We ran PBEsol (partly with r2SCAN force constants) + T-matrix and Boltzmann transport on ruthenium at a substitutional site (Ru_C) in cubic diamond (C) (1 × 10²⁰ neutral defects per cubic centimeter) (remark: the same calculation in r2SCAN missed its lab check; from a small supercell, whose images affect the defect strongly) and found that its average mass-only phonon-defect scattering rate at 4 THz is 4.2 ns⁻¹, its average mass-only phonon-defect scattering rate at 6 THz is 57 ns⁻¹, its average mass-only phonon-defect scattering rate at 8 THz is 780 ns⁻¹, its average mass-only phonon-defect scattering rate at 12 THz is 120 ns⁻¹, its average mass-only phonon-defect scattering rate at 16 THz is 62 ns⁻¹ and its average mass-only phonon-defect scattering rate at 24 THz is 79 ns⁻¹.
We ran r2SCAN + T-matrix and Boltzmann transport on antimony replacing tin (Sb_Sn) in tetragonal rutile SnO₂ (q = +1, defect density 1×10²⁰ cm⁻³, without phonon-carrier scattering) (remark: this method missed its lab check on dopants that give free carriers) and found that its average mass-only phonon-defect scattering rate at 1.5 THz is 0.00058 ns⁻¹, its average mass-only phonon-defect scattering rate at 2 THz is 0.0022 ns⁻¹, its average mass-only phonon-defect scattering rate at 3 THz is 0.023 ns⁻¹, its average mass-only phonon-defect scattering rate at 4 THz is 0.095 ns⁻¹, its average mass-only phonon-defect scattering rate at 6 THz is 0.097 ns⁻¹ and its average mass-only phonon-defect scattering rate at 8 THz is 0.059 ns⁻¹.
We ran r2SCAN + T-matrix and Boltzmann transport on oxygen at a substitutional site (O_Si) in Si (q = -1, S = 1/2, O displaced into an interstitial-vacancy-like configuration, defect density 1e20 cm⁻³, without electron-phonon scattering) (remark: this method missed its lab check on dopants that give free carriers; leaves out scattering by the defect's spin or reorientation) and found that its average mass-only phonon-defect scattering rate at 1 THz is 0.0048 ns⁻¹, its average mass-only phonon-defect scattering rate at 1.5 THz is 0.025 ns⁻¹, its average mass-only phonon-defect scattering rate at 2 THz is 0.084 ns⁻¹, its average mass-only phonon-defect scattering rate at 3 THz is 0.58 ns⁻¹, its average mass-only phonon-defect scattering rate at 4 THz is 3.6 ns⁻¹ and its average mass-only phonon-defect scattering rate at 6 THz is 12 ns⁻¹.
When arsenic replacing oxygen (As_O) in MgO (q = -1, defect density 1×10²⁰ cm⁻³, without phonon-carrier scattering) is calculated with r2SCAN + T-matrix and Boltzmann transport (remark: this method missed its lab check on dopants that give free carriers), the average mass-only phonon-defect scattering rate at 2 THz is 0.62 ns⁻¹, the average mass-only phonon-defect scattering rate at 3 THz is 4.3 ns⁻¹, the average mass-only phonon-defect scattering rate at 4 THz is 24 ns⁻¹, the average mass-only phonon-defect scattering rate at 6 THz is 180 ns⁻¹, the average mass-only phonon-defect scattering rate at 8 THz is 33 ns⁻¹ and the average mass-only phonon-defect scattering rate at 12 THz is 18 ns⁻¹.
We ran PBEsol (partly with r2SCAN force constants) + T-matrix and Boltzmann transport on yttrium replacing boron (Y_B) in cubic BP (neutral, Y relaxed off-center, defect concentration 1 × 10²⁰ cm⁻³) (remark: the same calculation in r2SCAN missed its lab check; from a small supercell, whose images affect the defect strongly) and found that its average mass-only phonon-defect scattering rate at 1.5 THz is 0.28 ns⁻¹, its average mass-only phonon-defect scattering rate at 2 THz is 1.0 ns⁻¹, its average mass-only phonon-defect scattering rate at 3 THz is 8.9 ns⁻¹, its average mass-only phonon-defect scattering rate at 4 THz is 79 ns⁻¹, its average mass-only phonon-defect scattering rate at 6 THz is 140 ns⁻¹ and its average mass-only phonon-defect scattering rate at 8 THz is 73 ns⁻¹.
We ran HSE06 (partly with r2SCAN force constants) + T-matrix and Boltzmann transport on beryllium replacing silicon (Be_Si) in beta-Si₃N₄ (q = -2, defect density 1×10²⁰ cm⁻³, without phonon-carrier scattering) (remark: the same calculation in r2SCAN missed its lab check on dopants that give free carriers; the change in the bonds probably reaches beyond the atoms calculated; this method makes the pure crystal's conductivity far too high) and found that its average mass-only phonon-defect scattering rate at 2 THz is 0.056 ns⁻¹, its average mass-only phonon-defect scattering rate at 3 THz is 0.36 ns⁻¹, its average mass-only phonon-defect scattering rate at 4 THz is 0.86 ns⁻¹, its average mass-only phonon-defect scattering rate at 6 THz is 4.5 ns⁻¹, its average mass-only phonon-defect scattering rate at 8 THz is 14 ns⁻¹ and its average mass-only phonon-defect scattering rate at 12 THz is 25 ns⁻¹.
We ran r2SCAN + T-matrix and Boltzmann transport on Ta on C's site in 3C-SiC (space group F-43m) (charge +3, Ta relaxed off the site, like an interstitial beside a vacancy, no free-carrier scattering, 1e20 defects/cm³) (remark: this method missed its lab check on dopants that give free carriers) and found that its average mass-only phonon-defect scattering rate at 2 THz is 3.8 ns⁻¹, its average mass-only phonon-defect scattering rate at 3 THz is 47 ns⁻¹, its average mass-only phonon-defect scattering rate at 4 THz is 680 ns⁻¹, its average mass-only phonon-defect scattering rate at 6 THz is 140 ns⁻¹, its average mass-only phonon-defect scattering rate at 8 THz is 67 ns⁻¹ and its average mass-only phonon-defect scattering rate at 12 THz is 78 ns⁻¹.
We ran PBEsol (partly with r2SCAN force constants) + T-matrix and Boltzmann transport on P on Al's site in wurtzite AlN (space group P63mc) (neutral, 1e20 defects/cm³) (remark: the same calculation in r2SCAN missed its lab check) and found that its average mass-only phonon-defect scattering rate at 2 THz is 0.0030 ns⁻¹, its average mass-only phonon-defect scattering rate at 3 THz is 0.016 ns⁻¹, its average mass-only phonon-defect scattering rate at 4 THz is 0.057 ns⁻¹, its average mass-only phonon-defect scattering rate at 6 THz is 0.50 ns⁻¹, its average mass-only phonon-defect scattering rate at 8 THz is 2.2 ns⁻¹ and its average mass-only phonon-defect scattering rate at 12 THz is 2.6 ns⁻¹.